Simulation summary

- Ru/o-HfO$_2$/Ru stack in short circuit ((111)-oriented Pca2_1 film, (0001)-oriented metal), 6 cation planes thick, hcp Ru strained to fit the film, abrupt single-domain model, polarization counted from cubic fluorite, polarized from bottom to top, with one O vacancy just under cation plane 2 from the bottom (by its place in the cubic fluorite), on a site that is threefold in the bulk, one per 45 Å², neutral cell: r2SCAN+rVV10 (remark: not checked against measurements; the defect may be spread over several sites) distance from the vacancy to the nearest O atom after relaxation 1.51 Å, distance from the vacancy to the nearest Hf atom after relaxation 2.09 Å